When TiMo2 (space group I4/mmm) is calculated with HSE06, the density of states within about 0.4 eV of the Fermi level is 0.714 states/eV per atom.
We ran rev-vdW-DF2 on the (010) facet of HfTi2Se (space group Cmcm) (film 14.6 angstroms in thickness) and found that its work function is 3.8 eV.
We ran HISS+SOC on W2Pt4Ni3 (space group C2/m) and found that its density of states within about 0.4 eV of the Fermi level is 0.323 states/eV per atom.
We ran LDA on the (11-20) facet of Rb3OI (space group P63/mmc) (film 7.7 angstroms in thickness) (remark: doubtful: it includes the strain energy of another functional's geometry) and found that its surface energy is 0.2 J/m².